DFT results

crystal & space group & case & theory & remark & E_form at the VBM (q = +2) [eV] & E_form at the VBM (q = +1) [eV] & E_form at the VBM (q = 0) [eV] \\
\hline
monoclinic SrCa₄P₈ & C2/m & N(P), Wyckoff site 8j, x = 0.22, y = 0.35, z = 0.73, optimal growth conditions for forming the defect & r2SCAN with HSE06 band edges & - & 2.00 & 1.47 & 1.19 \\
tetragonal Al₂CS & P4̄m2 & S(C), Δμ at the growth limit of lowest defect ΔHf & r2SCAN with HSE06 band edges & further charges may be stable; Its formation energy is below zero at every Fermi level, so either the crystal takes up this defect in bulk, or a competing phase that would limit it isn't listed & -2.81 & -1.78 & -0.63 \\